{"compound": "Hf4FeCo3", "space_group": "I4/mmm", "method": "DFT-r2SCAN", "Hf local moment [μB]": -0.24, "Fe local moment [μB]": 1.32}
{"compound": "CoNi5Pd2", "space_group": "Immm", "method": "DFT-r2SCAN", "Co local moment [μB]": 2.07, "Pd local moment [μB]": 0.19}
{"compound": "K2U2TiSe6", "space_group": "#12", "method": "r2SCAN+rVV10", "U local moment [μB]": 2.27, "Ti local moment [μB]": 1.04}
{"compound": "Mn2Te3", "space_group": "#193", "method": "DFT-r2SCAN", "Mn local moment [μB]": 4.13, "Te local moment [μB]": -0.14}
{"compound": "Co5PdPt2", "space_group": "#139", "method": "DFT-r2SCAN", "Pd local moment [μB]": 0.36, "Pt local moment [μB]": 0.38}
{"compound": "Na2CeYF8", "space_group": "I-4m2", "method": "r2SCAN+U", "Ce local moment [μB]": 0.95}
{"compound": "Co3TeO8", "space_group": "#186", "method": "r2SCAN+U", "Co local moment [μB]": 0.16}
{"compound": "PuS3", "space_group": "#11", "method": "r2SCAN+rVV10", "Pu local moment [μB]": 4.08}
{"compound": "Ti4NbBi4", "space_group": "#87", "method": "DFT-r2SCAN", "Ti local moment [μB]": 0.43, "Nb local moment [μB]": -0.18}
{"compound": "Li2PbNpBr8", "space_group": "P-1", "method": "r2SCAN+rVV10", "Np local moment [μB]": 2.97}
{"compound": "TiNb2Te4", "space_group": "#12", "method": "DFT-r2SCAN", "Ti local moment [μB]": 1.11}
{"compound": "CoFe2V3(PO4)6", "space_group": "#1", "method": "r2SCAN+U", "Co local moment [μB]": 2.60}
{"compound": "V5FeIr4", "space_group": "P4/mmm", "method": "DFT-r2SCAN", "Fe local moment [μB]": 1.99}
{"compound": "Hf2Co2Pt", "space_group": "#127", "method": "DFT-r2SCAN", "Hf local moment [μB]": -0.12, "Co local moment [μB]": 1.06}
{"compound": "MnRuSi2", "space_group": "#123", "method": "DFT-r2SCAN", "Mn local moment [μB]": 0.60}
{"compound": "CoRh4CuGa2", "space_group": "P4/mmm", "method": "DFT-r2SCAN", "Co local moment [μB]": 2.32, "Rh local moment [μB]": 0.37, "Cu local moment [μB]": 0.04}
{"compound": "FeCo6Ge", "space_group": "#187", "method": "DFT-r2SCAN", "Fe local moment [μB]": 2.93, "Ge local moment [μB]": -0.05}
{"compound": "Y2Sc3PuS6", "space_group": "C2/m", "method": "DFT-r2SCAN", "Pu local moment [μB]": 4.96}
{"compound": "Bi4Al7CrO18", "space_group": "#3", "method": "r2SCAN+U", "Cr local moment [μB]": 2.41}
{"compound": "Ca7MgZn2", "space_group": "#139", "method": "DFT-r2SCAN", "Mg local moment [μB]": 0.13, "Zn local moment [μB]": 0.26}
{"compound": "Au2VBr6", "space_group": "#15", "method": "r2SCAN+U+rVV10", "Au local moment [μB]": -0.03, "V local moment [μB]": 1.34}
{"compound": "tetragonal FeCr2O4", "method": "r2SCAN+U", "Fe local moment [μB]": -3.32, "Cr local moment [μB]": 2.45}
{"compound": "ordered Cs1.5Li0.5US3", "space_group": "#12", "method": "r2SCAN+rVV10", "U local moment [μB]": 1.94}
{"compound": "C20H20CuN10O8", "space_group": "#2", "method": "r2SCAN+rVV10", "Cu local moment [μB]": 0.70}